DFT-r2SCAN run on Cu2SeTe (P-6m2, no. 187) finished: density of states N(E) averaged over approximately EF ± 0.2 eV = 0.575 states/eV per atom, avg. Fermi velocity vF = 6.322 10⁵ m/s
AM05 run on NbW2CN2 (P-6m2, no. 187) finished: density of states N(E) averaged over approximately EF ± 0.2 eV = 0.289 states/eV per atom